Simulation summary

Formula & Space group & Case & Functional & Remark & Result & experiment \\
\hline
rubidium gold sulfide (RbAuS2) & Cmcm & - & DFT (PBEsol) & doubtful & harmonic mean of the directional hole effective masses 1.126 m₀ & - \\
Ga2SeS & Imm2 & 2D sheet, 1 monolayer & r2SCAN+D3(BJ) & doubtful & harmonic mean of the directional hole effective masses 3.216 m₀ & - \\
potassium thallium bromide (KTl2Br3) & Immm & - & DFT (PBEsol) & - & harmonic mean of the directional hole effective masses 0.605 m₀; GH 7.53 GPa; VRH-averaged elastic modulus E 19.95 GPa; Poisson's ratio νH in the Hill approximation 0.325; polycrystalline longitudinal elastic wave velocity vl 2.320 km/s & - \\
Cs2Cu6S2TeSe & Cm & - & DFT (r2SCAN) & - & harmonic mean of the directional hole effective masses 0.625 m₀; ΔE_mix vs. P3m1 CsCu3SSe and P3m1 CsCu3STe 2.886 meV per atom & - \\
CaMgP2Se6 & R3 & 2D sheet, thickness of 3 layers & rVV10 & - & harmonic mean of the directional hole effective masses 0.802 m₀ & - \\
UO2Cl2 & R-3m & - & MS2 & doubtful & harmonic mean of the directional hole effective masses 1.986 m₀ & - \\
Cs2PtF4BrCl & I4mm & - & DFT (PBEsol) & - & harmonic mean of the directional hole effective masses 1.908 m₀ & - \\
Cu2C2N2SeS & Pm & - & DFT (r2SCAN) & - & harmonic mean of the directional hole effective masses 0.613 m₀; ΔE_mix vs. R3m CuCNS and R3m CuCNSe 1.476 meV per atom & - \\
ZrSe2Cl2 & C2/m & - & TASK & doubtful & harmonic mean of the directional hole effective masses 1.626 m₀ & - \\
cesium gold phosphide (CsAu2P) & Cmcm & - & DFT (r2SCAN) & - & harmonic mean of the directional hole effective masses 0.587 m₀ & - \\
cesium rubidium telluride (CsRbTe3) & Cmc21 & - & MGGAC & doubtful & harmonic mean of the directional hole effective masses 1.631 m₀ & - \\
hafnium titanium tin sulfide (HfTiSnS6) & R3 & 2D sheet, thickness of 2 layers & HSE06+D3(BJ) & - & harmonic mean of the directional hole effective masses 0.320 m₀ & - \\
InAl3P2SbAs & Cm & - & rSCAN & - & harmonic mean of the directional hole effective masses 0.253 m₀ & - \\
chalcopyrite CdGeAs2 & - & - & mBJ & - & harmonic mean of the directional hole effective masses 0.112 m₀ & hole mass 0.3 m_e (chalcopyrite, 300 K) \\
FeWO4Cl & P4/nmm & 2D sheet, 1 monolayer & HISS & not the ground state; doubtful & harmonic mean of the directional hole effective masses 4.390 m₀ & - \\
SrCaSb2O2Se3 & Cm & - & DFT (PBEsol) & - & harmonic mean of the directional hole effective masses 0.255 m₀; median energy of optical transitions 2.553 eV & - \\
In3Ga3S2Te4 & Cm & - & MS-PBEl & - & harmonic mean of the directional hole effective masses 0.645 m₀ & - \\
copper aluminum indium selenide (Cu3Al2InSe6) & C2 & - & optB88-vdW & - & harmonic mean of the directional hole effective masses 0.359 m₀; ΔE_mix vs. P-4m2 CuAlSe2 and P-4m2 CuInSe2 -8.494 meV per atom & - \\
cesium rubidium palladium selenide (Cs3RbPd2Se4) & Cm & - & DFT (r2SCAN) & - & harmonic mean of the directional hole effective masses 1.258 m₀; GH 11.32 GPa; VRH-averaged elastic modulus E 30.01 GPa; ΔE_mix vs. Immm Rb2PdSe2 and Immm Cs2PdSe2 4.394 meV per atom; Poisson's ratio νH in the Hill approximation 0.325; polycrystalline longitudinal elastic wave velocity vl 2.884 km/s & - \\
copper zirconium fluoride (Cu2ZrF8) & I422 & - & DFT (PBEsol) & - & harmonic mean of the directional hole effective masses 2.342 m₀; GH 24.84 GPa; VRH-averaged elastic modulus E 63.27 GPa; C11 45.92 GPa; C12 29.35 GPa; C13 42.86 GPa & - \\
SrCaMg4As2P2 & Cmmm & - & DFT (PBEsol) & doubtful: the gap is so narrow that the bands may be inverted & harmonic mean of the directional hole effective masses 0.379 m₀ & - \\
silver aluminum gallium selenide (Ag4AlGa3Se8) & P1 & - & DFT (r2SCAN) & - & harmonic mean of the directional hole effective masses 0.340 m₀; ΔE_mix vs. Pna21 AgAlSe2 and Pna21 AgGaSe2 0.711 meV per atom & - \\
Cd5S3SeTe & Imm2 & - & DFT (PBEsol) & doubtful & harmonic mean of the directional hole effective masses 0.200 m₀ & - \\
ScBiGa4Al2N8 & Pm & - & DFT (PBEsol) & - & harmonic mean of the directional hole effective masses 0.838 m₀; median energy of optical transitions 5.598 eV; ΔE_mix vs. Ama2 BiGa2AlN4 and Ama2 ScGa2AlN4 12.30 meV per atom & - \\